Simulation summary

| crystal | case | functional | remark | activation barrier from the adsorbed state [eV] | E_TS relative to separated reactants [eV] | energy barrier of the reverse surface reaction, from adsorbed products [eV] | max(E_j − E_i) over all states i and later states j of the reaction path, including the desorbed state [eV] |
|---|---|---|---|---|---|---|---|
| SiO₂(101) surface (α-cristobalite) bearing 4.9 OH/nm² as single silanols | reaction O-SbCl2* + Sb(SiMe3)3 → O-SbCl(Sb(SiMe3)2)* + SiMe3Cl (ligand swap with a co-reactant; following O-H* + SbCl3 → O-SbCl2* + HCl; the grafted Sb is bonded to one O of the surface), slab model with a 1.63 nm² lateral cell | r2SCAN+rVV10 | not checked against measurements | 0.92 | -0.16 | 1.52 | 0.92 |